hydroxylated anatase TiO2 (001) facet with 4.7 singly coordinated OH groups per nm², surface O atom (bonded to 2 Ti, and to Hf of the adsorbate; 1.1 Å below the adsorbate-free surface's top heavy atom) beside intact adsorbed Hf(OMe)4, adsorption density 0.78 nm⁻²
functional: r2SCAN ΔSCF on r2SCAN+rVV10 geometries
remark: its lab check passed, but had no case like this; the real surface's full reconstruction is left out
O 1s binding energy (referenced to the vacuum level of the adsorbate-free surface, calibrated to one measured line): 536.31 eV
O 1s CLS relative to the substrate component: 0.65 eV
O 1s BE shift from the substrate line (initial-state part only): 0.23 eV
final-state contribution to the O 1s core-level shift relative to the substrate peak: 0.42 eV

amorphous indium gallium oxide with an atomic In:Ga ratio of 3:1, In atom (bonded to 5 O; to 6 O without the defect; 2.29 Å from the defect) at an O vacancy (charge +2; the missing O was bonded to 3 In; nearest metals In at 2.2 Å, In at 2.3 Å, In at 2.4 Å, Ga at 3.6 Å and Ga at 3.8 Å)
functional: HSE06 on r2SCAN geometries
remark: such values missed their lab check, which had only other elements; a learned potential made the glass; includes a lasting rearrangement of the glass
¹¹⁵In quadrupolar coupling constant C_Q: 178 MHz